DFT results

When Ar at the Σ7 (321)[-111] symmetric tilt grain boundary in bcc Mo (substituting for Mo 0.6 Å from the boundary plane, one solute atom per 0.93 nm²) is calculated with r2SCAN (remark: this method missed its lab check), the E_seg relative to a substitutional site in bulk Mo (negative if bound) is -1.76 eV. We ran r2SCAN on Ga at the coincidence interface of Mo(110) with TiN(001) (most stable interstitial site, one solute atom per 0.84 nm², matched at 12:10 surface cells, rotated by 26.2°, TiN strained by -1.9% and -4.1%) (remark: not checked against measurements; an idealized interface, with no sites tried inside the TiN) and found that its E_seg relative to a substitutional site in bulk Mo (negative if bound) is -0.60 eV.